Simulation summary

1. Cu2 Ga4 In1 in C2/m, no. 12, +3% (100) biaxial strain: PET-OMAD-S (machine-learned potential) mean atomic volume 17 A^3/atom
2. Si5 Sn1 in C222, no. 21: GFN1-xTB (tight binding) min. optical phonon freq. at Γ (imag. as negative) 48.30 1/cm